{"compound": "Ga1 In2 Mg5", "space_group": "I4/mcm", "system": "(101) face", "method": "DFT (LDA)", "surface formation energy [J/m^2]": 0.68}
{"compound": "Rb2ZnSiTe4", "space_group": "I-42m", "system": "(110) surface", "method": "DFT-r2SCAN", "remark": "may be polar", "surface formation energy [J/m^2]": 0.66}
{"compound": "Br1 F3 O4 Sb4", "space_group": "P2₁/m", "system": "(101̄) face", "method": "r2SCAN+rVV10", "surface formation energy [J/m^2]": 0.19}
{"compound": "La2 Sr3 Te10", "space_group": "I4/mmm", "system": "(112) face", "method": "r2SCAN+rVV10", "surface formation energy [J/m^2]": 0.53}
{"compound": "Ba1 Fe3 Pt1 Sb12", "space_group": "R3̄", "system": "(022̄1) face, ISPIN = 1", "method": "DFT-r2SCAN", "remark": "may be polar", "surface formation energy [J/m^2]": 0.90}
{"compound": "tungsten sulfoselenide", "space_group": "R3m", "system": "(0001) face", "method": "r2SCAN+rVV10", "surface formation energy [J/m^2]": 0.21}
{"compound": "Ca1 In6 La1", "space_group": "Fm3̄m", "system": "(100) face", "method": "DFT-r2SCAN", "surface formation energy [J/m^2]": 0.70}
{"compound": "Ge1 In1 O6 Ta1", "space_group": "P4₂nm", "system": "(110) face", "method": "DFT-r2SCAN", "surface formation energy [J/m^2]": 1.05}
{"compound": "LiAuGe2Cl6", "space_group": "P1", "system": "(11-1) surface", "method": "DFT-r2SCAN", "surface formation energy [J/m^2]": 0.06}
{"compound": "HgBe3Te4", "space_group": "I-42m", "system": "(110) surface", "method": "r2SCAN+rVV10", "surface formation energy [J/m^2]": 0.46}
{"compound": "rippite (KNbSi₂O₇)", "system": "(112) face", "method": "DFT-r2SCAN", "remark": "may be polar", "surface formation energy [J/m^2]": 1.26}
{"compound": "Mg1 O6 Sr2 Te1", "space_group": "I4/m", "system": "(112) face", "method": "DFT-r2SCAN", "surface formation energy [J/m^2]": 1.43}
{"compound": "Cd1 Ga1 In1 P4 Sn1", "space_group": "P222", "system": "(011) face", "method": "r2SCAN+rVV10", "remark": "may be polar", "surface formation energy [J/m^2]": 0.90}
{"compound": "N1 P1 S1", "space_group": "P2₁2₁2₁", "system": "(001) face", "method": "r2SCAN+D4", "surface formation energy [J/m^2]": 0.61}
{"compound": "O1 Zr2", "space_group": "Pnnm", "system": "(201) face", "method": "DFT-r2SCAN", "surface formation energy [J/m^2]": 1.95}
{"compound": "K1 O12 Sr3 Ta4", "space_group": "P6̄m2", "system": "(112̄0) face", "method": "DFT-r2SCAN", "surface formation energy [J/m^2]": 0.85}
{"compound": "Mo2 Tc1", "space_group": "P3̄m1", "system": "(112̄0) face", "method": "r2SCAN+rVV10", "surface formation energy [J/m^2]": 3.22}
{"compound": "Hg6 O24 Pb1 Sr1 Ti8", "space_group": "R3", "system": "(0001) face", "method": "DFT-r2SCAN", "surface formation energy [J/m^2]": 0.45}
{"compound": "N2 Nb1 Ta1", "space_group": "P3m1", "system": "(101̄2) face", "method": "DFT-r2SCAN", "surface formation energy [J/m^2]": 2.96}
{"compound": "Ga2 O7 Pd2", "space_group": "C2/m", "system": "(100) face", "method": "DFT-r2SCAN", "surface formation energy [J/m^2]": 1.05}
{"compound": "Al7 P7 Si2", "space_group": "R3m", "system": "(101̄4) face", "method": "DFT-r2SCAN", "surface formation energy [J/m^2]": 1.04}
{"compound": "Cu3Nb7O19", "space_group": "C2", "system": "(010) surface", "method": "r2SCAN+U", "surface formation energy [J/m^2]": 0.86}
{"compound": "Mg6GeSb", "space_group": "P4/nmm", "system": "(101) surface", "method": "r2SCAN+rVV10", "surface formation energy [J/m^2]": 0.80}
{"compound": "Mg3 O4 Zn1", "space_group": "Pm3̄m", "system": "(310) face", "method": "r2SCAN+rVV10", "surface formation energy [J/m^2]": 1.68}